Within PBEsol+DMFT, BaMg2LaFe in P4/mmm (Pmmm order) is found to have a largest paramagnetic-state d-shell local moment at long times of 0.534 μ_B, a max. d-shell μ_inst of 1.769 μ_B and an effective mass enhancement of 1.310.